Calculated properties

formula & space group & system & theory & result \\
\hline
CoNi$_{7}$Si$_{2}$Ge$_{2}$ & Pm & Fe$_{\mathrm{Ni}}$ defect (next to 1 Co, 1 Ge, 7 Ni and 4 Si), 1 in 14 & r²SCAN+rVV10 & mean density of states in a window of roughly ±0.4 eV centred on E$_{F}$ 0.541 states/eV per atom \\
Pd-Au-Sn compound Pd$_{12}$AuSn$_{3}$ & P4/mmm & - & SG4 & mean density of states in a window of roughly ±0.4 eV centred on E$_{F}$ 0.749 states/eV per atom \\
Pd-Bi compound Pd$_{2}$Bi & P$\bar{6}$2m & Ag$_{\mathrm{Pd}}$ defect (13-fold site), 1 in 18 & optB88-vdW & mean density of states in a window of roughly ±0.4 eV centred on E$_{F}$ 0.494 states/eV per atom \\
Ti-Nb-Al compound Ti$_{5}$NbAl$_{6}$ & Immm & neutral O$_{\mathrm{i}}$ defect, 36-atom cell & vdW-DF3-opt2 & mean density of states in a window of roughly ±0.4 eV centred on E$_{F}$ 0.745 states/eV per atom \\
Ta2Si & I4/mcm & Ti substituting for Si, 1 in 8 & PBEsol & mean density of states in a window of roughly ±0.4 eV centred on E$_{F}$ 0.731 states/eV per atom \\
La-Pt-Al compound LaPt$_{3}$Al$_{2}$ & P6/mmm & Pb$_{\mathrm{Al}}$ defect, 1 in 12 & r²SCAN+SOC & mean density of states in a window of roughly ±0.4 eV centred on E$_{F}$ 0.366 states/eV per atom \\
β1-AlCu₃ & - & substitutional Bi on the Al site, 12.5% Bi doping & PBEsol & mean density of states in a window of roughly ±0.4 eV centred on E$_{F}$ 0.278 states/eV per atom \\
Mg4Bi3 & I-43d & Ag substituting for Mg, 6.25% Ag & BEEF-vdW & mean density of states in a window of roughly ±0.4 eV centred on E$_{F}$ 0.362 states/eV per atom \\
Zn-In compound Zn$_{12}$In & I4/mmm & Ga$_{\mathrm{Zn}}$ defect (site 3 of 3), 8.33% Ga & r2SCAN & mean density of states in a window of roughly ±0.4 eV centred on E$_{F}$ 0.297 states/eV per atom \\
Mo₃ReS₇Te & Pm, #6 & - & vdW-DF-C09 & mean density of states in a window of roughly ±0.4 eV centred on E$_{F}$ 0.283 states/eV per atom; maximum local spin moment 0.001 μB \\
La-Fe-Al compound LaFe$_{4}$Al$_{8}$ & C2/m & Ga$_{\mathrm{Al}}$ defect (10-fold site), 1 in 16 & r2SCAN & mean density of states in a window of roughly ±0.4 eV centred on E$_{F}$ 0.498 states/eV per atom; near-E$_{F}$ spin polarization -42.27 %; net μ$_{spin}$ per cell 14.07 μB; maximum local spin moment 2.022 μB \\
lanthanum indium telluride (La$_{4}$InTe$_{3}$) & I4/mmm & Pb$_{\mathrm{In}}$ defect, 1 in 4 & LDA & mean density of states in a window of roughly ±0.4 eV centred on E$_{F}$ 0.556 states/eV per atom \\
B33 HfPt & Cmcm & - & r2SCAN & mean density of states in a window of roughly ±0.4 eV centred on E$_{F}$ 0.453 states/eV per atom \\
Nb$_{4}$V$_{2}$CN$_{5}$ & P3m1 & neutral Vac$_{\mathrm{C}}$ defect, 48-atom cell & HSE06 & mean density of states in a window of roughly ±0.4 eV centred on E$_{F}$ 0.238 states/eV per atom \\
hafnium silicide (Hf$_{5}$Si$_{3}$) & P6$_{3}$/mcm & Ru$_{\mathrm{Hf}}$ defect (8-fold site), 1 in 20 & TASK & mean density of states in a window of roughly ±0.4 eV centred on E$_{F}$ 0.464 states/eV per atom \\
VHfTaC3 & P3m1 & neutral Ta-on-V antisite (site 2 of 2), 48-atom cell & TM & mean density of states in a window of roughly ±0.4 eV centred on E$_{F}$ 0.337 states/eV per atom \\
Sr$_{2}$Ru$_{2}$As$_{2}$N & C2/m & Sb$_{\mathrm{As}}$ defect, 1 in 8 & PBEsol & mean density of states in a window of roughly ±0.4 eV centred on E$_{F}$ 0.495 states/eV per atom \\
ZrIr2Pd & P4/mmm & W substituting for Zr, 1 in 8 & optB88-vdW & mean density of states in a window of roughly ±0.4 eV centred on E$_{F}$ 0.674 states/eV per atom \\
GeSiC & P$\bar{3}$m1 & - & HSE06 & mean density of states in a window of roughly ±0.4 eV centred on E$_{F}$ 0.045 states/eV per atom \\
Hf-Pt-Ni compound HfPtNi$_{4}$ & F$\bar{4}$3m & Pd$_{\mathrm{Ni}}$ defect, 1 in 16 & PBEsol & mean density of states in a window of roughly ±0.4 eV centred on E$_{F}$ 1.130 states/eV per atom \\
HfZrCS & P63mc & Br substituting for S, 1 in 8 & LDA & mean density of states in a window of roughly ±0.4 eV centred on E$_{F}$ 0.261 states/eV per atom \\
cadmium bismuth antimonide (CdBiSb) & P1 & - & LDA & mean density of states in a window of roughly ±0.4 eV centred on E$_{F}$ 0.397 states/eV per atom \\
tantalum niobium carbide (TaNb$_{5}$C$_{6}$) & P$\bar{3}$m1 & - & r2SCAN & mean density of states in a window of roughly ±0.4 eV centred on E$_{F}$ 0.336 states/eV per atom \\
Ti-V-W-Mn compound TiVWMn & F$\bar{4}$3m & - & vdW-DF-C09 & mean density of states in a window of roughly ±0.4 eV centred on E$_{F}$ 1.104 states/eV per atom \\
Pd-Ag-Zn compound Pd$_{2}$AgZn & Fm$\bar{3}$m & - & MS1 & mean density of states in a window of roughly ±0.4 eV centred on E$_{F}$ 0.224 states/eV per atom \\
Sc-Ti-Cu-Al compound ScTiCu$_{4}$Al$_{2}$ & Fddd & Lu$_{\mathrm{Sc}}$ defect, 1 in 4 & HSE06 & mean density of states in a window of roughly ±0.4 eV centred on E$_{F}$ 0.248 states/eV per atom \\
lanthanum rhodium aluminum germanide (La$_{2}$Rh$_{4}$AlGe$_{3}$) & P$\bar{4}$m2 & - & r²SCAN+D3(BJ)-ATM+SOC & mean density of states in a window of roughly ±0.4 eV centred on E$_{F}$ 0.603 states/eV per atom \\
Mg4Co & C2/c & Mn substituting for Co, 1 in 6 & HSE06 & mean density of states in a window of roughly ±0.4 eV centred on E$_{F}$ 0.329 states/eV per atom; near-E$_{F}$ spin polarization -11.16 %; net μ$_{spin}$ per cell 11.55 μB; maximum local spin moment 4.065 μB \\
W$_{2}$Mo$_{4}$C$_{5}$Si & P3m1 & vanadium atom occupying a W lattice site (6-fold site), 25% V & TASK & mean density of states in a window of roughly ±0.4 eV centred on E$_{F}$ 0.355 states/eV per atom \\
La-Ir-Al-Sn compound La$_{2}$Ir$_{4}$AlSn$_{3}$ & P$\bar{4}$m2 & neutral V$_{\mathrm{Sn}}$ defect (5-fold site), 30-atom cell & r2SCAN & mean density of states in a window of roughly ±0.4 eV centred on E$_{F}$ 0.659 states/eV per atom \\
Cs2AuCdO & P-1 & neutral Cd vacancy, 30-atom cell & HSEsol & mean density of states in a window of roughly ±0.4 eV centred on E$_{F}$ 0.097 states/eV per atom \\
lanthanum palladium platinum antimonide (LaPd$_{4}$Pt$_{2}$Sb) & P$\bar{4}$m2 & - & MS1 & mean density of states in a window of roughly ±0.4 eV centred on E$_{F}$ 0.385 states/eV per atom \\